compound & space group & system & method & remark & E$_{B}$(Cd 3d) − E$_{B}$(Cd 3d, perfect crystal) [eV] \\
\hline
zinc-blende CdTe & F-43m & As on Te's site next to interstitial H, charge 0, atom: Cd with 1 As at 2.62 Å and 3 Te at 2.86 to 2.87 Å, 2.6 Å from the defect & PBEsol ΔSCF on r2SCAN geometries & such values missed their lab check, which had only other elements & -0.16 \\